DFT results

Task: estimate the SevenNet-0 (machine-learned potential) result for potassium barium platinum oxide (K2BaPtO4) [I-4m2] (-2% equibiaxial strain in (001)).
Answer: V/N 18.3 A^3/atom

Q: What does WC give for ZrCoNiZn intermetallic [F222] (+3% equibiaxial strain in (110))?
A: The near-Fermi-level density of states (DOS, window half-width ≈ 0.2 eV) is 0.619 states/eV per atom and the Fermi velocity averaged over the Fermi surface is 3.443 10⁵ m/s.

Q: What does PET-OMat-S (machine-learned potential) give for IrNi4Ag3 intermetallic [P3m1]?
A: The stiffness matrix element C44 is 30.27 GPa, the ν (Hill average) is 0.361, the polycrystalline longitudinal sound velocity is 4.378 km/s, the transverse acoustic velocity v_T in polycrystalline form is 2.042 km/s and the elastic-constant Debye temperature T_D is 284.4 K.

Task: estimate the DFT (LDA) result for Ni2In-type MnFeGe [P63/mmc].
Answer: near-Fermi-level density of states (DOS, window half-width ≈ 0.2 eV) 1.178 states/eV per atom, spin polarisation in the vicinity of the Fermi level -19.13 % and largest atomic spin magnetic moment 2.420 μB

Task: estimate the DFT-r2SCAN result for CdHg2S2Se [R3m] (under biaxial strain of -2.25% in the (0001) plane, other dimensions fixed).
Answer: mean NN distance 2.539 Å, minimum distance from S to its nearest neighbors 2.514 Å and maximum first-shell bond length around sulfur 2.546 Å

Task: estimate the DFT-HSE06 result for sodium mercury manganese chloride (Na2HgMnCl6) [R3] (in the ferromagnetic phase).
Answer: largest atomic spin magnetic moment 4.569 μB

Task: estimate the DFT-HSE06 result for Pd2AuCuSn4 intermetallic [P-3m1] (using the Co2AuCuSn4 cell parameters).
Answer: calculated E_g 0.00 eV

Task: estimate the SevenNet-l3i5 (machine-learned potential) result for Ta7W intermetallic [R-3m].
Answer: bulk modulus 209 GPa

Q: What does DFT-PBEsol give for Co2PtNi [Pmma] (at 2 GPa)?
A: The near-Fermi-level density of states (DOS, window half-width ≈ 0.2 eV) is 1.093 states/eV per atom, the spin polarisation in the vicinity of the Fermi level is -50.44 % and the largest atomic spin magnetic moment is 1.710 μB.

Q: What does DFT-PBEsol give for barium gold oxide (BaAu2O2) [I41/amd]?
A: The CBM effective mass is 0.32 mₑ.

Q: What does SCAN give for Ag2F3 [R-3c] (started as R-3) (remark: doubtful: it includes the strain energy of another functional's geometry)?
A: The E_f is -1.22 eV/atom.

Q: What does DFT (LDA) give for C2H7N3O2 [P-1] (at 2 GPa)?
A: The CBM effective mass is 2.79 mₑ.